DFT results

HSE03 predicts that a (110)-oriented surface of InLaMgSr (F-43m) (14.0 Å slab) has a computed E_gap of 0.0 eV.
r2SCAN gives Cu3AgCd2Ge2S4Se4 (C2) an E_form of -0.4 eV per atom.